- Ti3Ru3Ir2RhAl3 in Imm2: r²SCAN calculated density 10.12 g/cm^3, ⟨dNN⟩ 2.621 angstrom, lattice parameter along the a axis 4.282 angstrom, b 12.85 angstrom, length of lattice vector c 6.056 angstrom, mean separation ⟨d⟩ between rhodium and its 8 closest neighbors 2.621 angstrom
- HfSeTe in P3m1: LDA density of electronic states g(E) within roughly 0.2 eV on either side of the Fermi level 0.204 states/eV per atom, average electron speed at the Fermi level 3.369 10⁵ m/s